First-principles data

SiO2-covered Si3N4 (model 2), N atom (bonded to 3 Si at 1.75 to 1.79 Å; 1.8 Å from the defect's centre; 1.3 Å into the amorphous Si3N4 from the interface) at a Si dangling bond (backed by three N) (charge 0; spin moment 1 μB; 2.4 Å into the amorphous Si3N4 from the interface) in a stack / HSE06 (remark: one small model of the interface) / IAO-derived net atomic charge q(N) in the ground state -1.08 e